Simulation summary

Calculations on CSi (space group P6₃mc, no. 186) (6H polytype, in tension along [0001], other stresses relaxed) with RPBE yield a true stress in tension at 15% strain of 43.1 GPa, a true stress in tension at 16.2% strain of 42.5 GPa and a true stress in tension at 17.5% strain of 40.8 GPa. With HSE06 on r²SCAN geometries, we obtain for an O atom (bonded to 2 Ga and 2 Zn at 1.90 to 2.09 Å) in amorphous gallium zinc oxide with an atomic Ga:Zn ratio of 2:1 (defect-free, quenched sample 8) (remark: such values missed their lab check; a learned potential made the glass) a ¹⁷O QCC (C_Q) of -2.15 MHz. Calculations on the aqueous cleavage of the Si-Si bond of Si(SiH3)(OH)2-SiH3 (a cluster model of silicon) by HF2⁻ (no further explicit waters, etchant at 1 mol/L, associative path) with LC-ωPBE-D3(BJ)/SMD//B3LYP-D4 (remark: this method missed its lab check; with so few waters the separated reactants lie too high, so the etchant seems too reactive) yield a ΔG(separated reactants → reactant complex) at 25 °C of 1.7 kJ/mol, an activation free energy from the separated reactants to the first transition state (Si–F bond formation) at 25 °C of 38.3 kJ/mol, a Gibbs energy of the addition intermediate at 25 °C measured from the isolated reactants of 21.7 kJ/mol, a ΔG(25 °C) for separated reactants → TS2 (2 H transfers accompanying Si–Si cleavage) of 56.5 kJ/mol and a ΔG(separated reactants → product complex) at 25 °C of -114.5 kJ/mol. With r²SCAN+rVV10//rev-vdW-DF2, we obtain for SiF* dissociation to F* and Si* on the Pt(111) surface (remark: the same calculation in rev-vdW-DF2 missed its lab check; the saddle has no imaginary mode on a rigid slab; the top lies below the separated reactants or products) an activation barrier relative to the adsorbed reactant of 2.58 eV. With optB88-vdW//rev-vdW-DF2, we obtain for the fragmentation of adsorbed Mo(CO)₆ into Mo(CO)₅ and CO adspecies on Si-terminated Mo₅Si₃(110) (remark: this method puts whole depositions too far uphill; a ligand is bound by another atom than usual) a ΔrE for separately adsorbed species of -2.14 eV. With RPBE-D3//r²SCAN+rVV10, we obtain for SiHMe3 adsorbed on amorphous HfO2 with 6.7 F per nm² (coverage 0.84 per nm², intact) (remark: not checked against measurements; one small patch, and a learned potential made the glass; the surface is metastable, as it has a lower form) an electronic adsorption energy ΔE_ads, exothermic negative of -0.84 eV. With HSE06-D3(BJ)//r²SCAN+rVV10, we obtain for the etch reaction YF3(s) + 2 HBr(g) → YFBr2(g) + 2 HF(g) of solid YF₃ (space group Pnma) (remark: only r2SCAN+rVV10 has a lab check's verdict) a total reaction energy per atom removed of 4.30 eV. Calculations on a shorted capacitor of wurtzite Ga0.67Sc0.33N (0001) between Hf-ended HfN(111) electrodes (8 cation planes thick, ordered alloy with zigzag chains of the rarer cation, rock-salt HfN strained to fit the film, single domain) with PBEsol with a finer k-mesh on r²SCAN+rVV10 geometries (remark: the same calculation in HSE06 missed its lab check; an interface reacted; sensitive to the k-mesh) yield an n-type Schottky barrier with polarisation pointing away from the interface of 1.18 eV, a conduction-band offset from the electrode Fermi level (P toward the interface) of 0.84 eV, a hole barrier Φh at the interface with negative bound polarization charge of 1.82 eV and a hole barrier height for polarization directed toward the interface of 2.16 eV. Calculations on an O atom (neighbours Ga at 1.87 Å (which has 4 O), Zn at 1.89 Å (4 O), In at 2.15 Å (6 O), In at 2.20 Å (6 O); 3.97 Å from the defect) at an O vacancy (charge 0; the missing O was bonded to 1 In and 2 Ga; nearest metals In at 1.3 Å, Ga at 1.8 Å, Ga at 2.4 Å, In at 3.3 Å and Zn at 3.5 Å) in amorphous In-Ga-Zn-O (In:Ga:Zn = 2:3:1) (1 eV broadening, energy scale calibrated to ZnO's measured peak) with r²SCAN with a full core hole (remark: not checked against measurements; a learned potential made the glass) yield an O K-edge XANES peak height (absolute cross section, peak 1 of 3) of 0.96 Mb, an absolute height of the 2nd of 3 peaks in the oxygen K-edge absorption spectrum of 0.96 Mb and a maximum cross-section of the 3rd of 3 peaks in the O K-edge absorption spectrum of 0.77 Mb. Calculations on an excess In atom in non-crystalline Zr₄₁Si₁₁N₄₈ (relaxed from the largest voids, mean over sites) with DFT-r2SCAN (remark: a learned potential made the glass) yield a Bader effective charge of In at its stable site, positive for electron loss of -0.01 e, a Bader volume of In at rest of 23.0 Å³, a magnetic moment of In at rest of 0 μ_B and a first-neighbour distance of the In atom at its local energy minimum of 2.36 angstrom. With r²SCAN+rVV10, we obtain for a free-standing (011) film of 8 cation layers cut from polar orthorhombic (Pca21) Hf0.5Zr0.5O2 (polar axis c, Hf and Zr in alternate planes, with 3 × (O replaced by 2 F) on each face per 37 Å² cell) (remark: not checked against measurements) a percent change in the distance between cation planes 7 and 8 with respect to the bulk (counting from the positively polarized surface) of -4.7 %. Calculations on the substitutional Al-P pair (both on Ru sites) in Ru (space group P6₃/mmc, no. 194) (96-site supercell) with RPBE on rescaled r²SCAN geometries (remark: the same calculation in r2SCAN missed its lab check on indium's pairs in Cu and Ag; the interaction reaches far, so further shells and periodic images may matter) yield a binding energy (most stable structure identified, positive for attraction and negative for repulsion) of 0.134 eV.